DFT (r2SCAN) run on Th3NiPt2 [Cmcm], neutral missing Ni atom (v_Ni), Ni-rich finished: E_form = 1.69 eV
DFT (r2SCAN) run on Na2BaCuGaSi3 [Pmn21], neutral missing Cu atom (v_Cu), Cu-rich finished: E_form = 0.78 eV
DFT (r2SCAN) run on HfTeO5 [P-1], neutral missing O atom (v_O), O-rich finished: E_form = 2.07 eV
r²SCAN+rVV10 run on ordered Cd0.25Zn0.75Te [P-43m], neutral missing Te atom (v_Te), Te-rich finished: E_form = 3.05 eV
DFT (r2SCAN) run on Mo2NiRu [Pmmn], neutral missing Ni atom (v_Ni), Ni-rich finished: E_form = 2.59 eV
DFT (r2SCAN) run on Hf3AlC2 [R-3m], neutral Al vacancy, Al-rich finished: E_form = 2.90 eV
DFT (r2SCAN) run on GaAlO3 [R32], neutral missing O atom (v_O), O-rich finished: E_form = 5.47 eV
DFT (r2SCAN) run on Y5AgAlBi [Fmmm], neutral missing Bi atom (v_Bi), Bi-rich finished: E_form = 3.75 eV
DFT (r2SCAN) run on FePt2Cu [P4/mmm], neutral missing Fe atom (v_Fe), Fe-rich finished: E_form = 1.29 eV
r²SCAN+rVV10 run on Hf5Pt2Cu3In3Sn2 [P63mc], neutral missing Cu atom (v_Cu), Cu-rich finished: E_form = 1.16 eV
DFT (r2SCAN) run on TaNbC [Pca21], neutral missing C atom (v_C), C-rich finished: E_form = 2.88 eV
DFT (r2SCAN) run on CdScHf2N2 [P63/mmc], neutral missing N atom (v_N), N-rich finished: E_form = 4.59 eV
hybrid DFT (HSE06) run on ordered AgAlTe0.5S1.5 [C2], neutral missing S atom (v_S), S-rich finished: E_form = 3.03 eV
DFT (r2SCAN) run on Y3W2SbO12 [P2], neutral missing W atom (v_W), W-rich finished: E_form = 6.30 eV
DFT (r2SCAN) run on HfTaN3 [R3c], neutral missing N atom (v_N), N-rich finished: E_form = 3.67 eV
r²SCAN+U run on ZnNiSnO4 [Imma], neutral Sn vacancy, Sn-rich finished: E_form = 9.31 eV